Crystal & Symmetry & Case & Functional & Remark & Result \\
\hline
Sc$_2$Sr$_2$O$_5$ & C2/m & neutral missing O atom (4-fold site), 36-atom cell & PBE0 & - & theoretical widest DOS gap near the Fermi level E$_F$ 3.360 eV; theoretical HOMO-LUMO gap 2.389 eV \\
TcAg$_2$Br$_6$ & R$\bar{3}$ & isolated sheet, 1 layer & HSE03 & - & work function Φ 6.39 eV \\
Al$_{16}$Pt$_7$Ti$_6$ & Fm$\bar{3}$m & Au on the Pt site (site 1 of 2), 1 in 7 & MACE-MPA-0 (machine-learned potential) & - & substitution energy E$_{sub}$ 1.88 eV \\
NiPS(100) surface & P2$_1$/c & 11.0 Å film & r2SCAN meta-GGA & - & work function Φ 5.06 eV \\
RuCo2Ni3Al6 & P2/m & (100) surface, 18.1 Å film & DFT (PBEsol) & - & work function Φ 4.90 eV \\
enargite-type copper(I) tetrathiophosphate & - & - & r2SCAN meta-GGA & - & ΔH$_f$ -0.39 eV atom⁻¹ \\
WMnGa$_2$O$_8$(010) surface & Cmmm & 10.0 Å film & HSE06 hybrid DFT & - & largest local magnetic moment (spin contribution) 2.789 μB \\
Zr3Ti2TaN6 & C2/m & (010) surface, 4.7 Å film & HISS & doubtful: it includes the strain energy of another functional's geometry & E$_{surf}$ 2.82 J/m² \\
GaAu$_2$Y$_3$ & P4/mmm & Sc on the Y site (next to 4 Au and 4 Ga), 1 in 12 & HSE06 hybrid DFT & - & density of states N(E) averaged over approximately E$_F$ ± 0.4 eV 0.455 states/eV per atom \\
LiCrSe2 & - & (11-20) film, about 7 Å thick ({110} on the underlying cubic axes), with K for the outermost Li & WC & - & density of states N(E) averaged over approximately E$_F$ ± 0.2 eV 0.355 states/eV per atom; DOS spin polarization near E$_F$ 100 %; largest local magnetic moment (spin contribution) 3.152 μB \\
HfSSe & C2/c & isolated sheet, 2 layers & HSE12s & - & EA 5.00 eV \\
Al$_3$PdRh$_2$ & P4/mmm & - & r2SCAN meta-GGA & - & density of states N(E) averaged over approximately E$_F$ ± 0.4 eV 0.318 states/eV per atom \\